First-principles data

interstitial O in amorphous InGaZnO4 (cooled at 3 K/ps) (at a site where it rests at charge 0 as a peroxide ion, with O bonded to Ga at 1.89 Å, Zn at 2.01 Å, Ga at 2.27 Å, and O bonded to Ga at 1.96 Å, Zn at 2.26 Å) was studied in DD-PBE0 (remark: a learned potential made the glass; not checked against measurements, and a related check on crystals missed; a single hole may be bound too weakly; one site in one model), where its effective correlation energy U_eff equals 0.10 eV. Within HSE06 hybrid DFT, a C vacancy near the interface of SiO2 on 4H-SiC(11-20) (0.8 Å into the 4H-SiC from interface 2, at a site bonded to 1 O + 3 Si) (remark: one site in one model; not converged with the cell's size; a charge may be bound only by the small cell; an unsure charge correction; this method missed its lab check) is found to have an effective correlation energy U_eff at charge state -3 of 2.25 eV.